Simulation summary

Within r2SCAN meta-GGA, Y₄ZnPSe₂ [P2/m] is found to have a number of electrons in occupied 4d states per Y atom of 2.2, a mean energy of the filled yttrium 4d states measured from the Fermi level of -2.58 eV, a number of electrons in occupied 3d states per Zn atom of 9.9, a mean energy of the filled zinc 3d states measured from the Fermi level of -7.22 eV, a number of electrons in occupied 3p states per P atom of 4.0 and a mean energy of the filled phosphorus 3p states measured from the Fermi level of -2.98 eV.

Within r2SCAN meta-GGA, W2Mo [P-3m1] is found to have a number of electrons in occupied 5d states per W atom of 4.9, a mean energy of the filled tungsten 5d states measured from the Fermi level of -3.18 eV, a number of electrons in occupied 4d states per Mo atom of 5.2 and a mean energy of the filled molybdenum 4d states measured from the Fermi level of -3.17 eV.

TiW₃(PO₄)₆ [P1] was studied in r2SCAN+U, where its number of electrons in occupied 3d states per Ti atom equals 1.9, its VBM-referenced center of mass of the occupied Ti 3d partial DOS equals -5.72 eV, its number of electrons in occupied 5d states per W atom equals 3.3, its VBM-referenced center of mass of the occupied W 5d partial DOS equals -5.19 eV, its number of electrons in occupied 3p states per P atom equals 1.0 and its VBM-referenced center of mass of the occupied P 3p partial DOS equals -7.12 eV.

Within r2SCAN+rVV10, Y₃AuS [Pnma] is found to have a number of electrons in occupied 4d states per Y atom of 2.1, a mean energy of the filled yttrium 4d states measured from the Fermi level of -2.22 eV, a number of electrons in occupied 5d states per Au atom of 9.5, a mean energy of the filled gold 5d states measured from the Fermi level of -5.04 eV, a number of electrons in occupied 3p states per S atom of 4.6 and a mean energy of the filled sulfur 3p states measured from the Fermi level of -5.13 eV.

Within r2SCAN meta-GGA, La₃AgSi₂ [Pnma] is found to have a number of electrons in occupied 3p states per Si atom of 3.1 and a mean energy of the filled silicon 3p states measured from the Fermi level of -1.69 eV.

Within r2SCAN meta-GGA, Ca₂NiFeN₂ [Pmmm] is found to have a number of electrons in occupied 3d states per Ni atom of 8.7, a mean energy of the filled nickel 3d states measured from the Fermi level of -2.36 eV, a number of electrons in occupied 3d states per Fe atom of 6.6, a mean energy of the filled iron 3d states measured from the Fermi level of -2.49 eV, a number of electrons in occupied 2p states per N atom of 4.6 and a mean energy of the filled nitrogen 2p states measured from the Fermi level of -4.05 eV.

Hf₄NiGe [I422] was studied in r2SCAN meta-GGA, where its number of electrons in occupied 4p states per Ge atom equals 3.1 and its mean energy of the filled germanium 4p states measured from the Fermi level equals -3.37 eV.

FePt₅Cu₂ [I4/mmm] was studied in r2SCAN meta-GGA, where its number of electrons in occupied 3d states per Fe atom equals 6.4, its mean energy of the filled iron 3d states measured from the Fermi level equals -4.14 eV, its number of electrons in occupied 5d states per Pt atom equals 9.0, its mean energy of the filled platinum 5d states measured from the Fermi level equals -3.53 eV, its number of electrons in occupied 3d states per Cu atom equals 9.7 and its mean energy of the filled copper 3d states measured from the Fermi level equals -2.49 eV.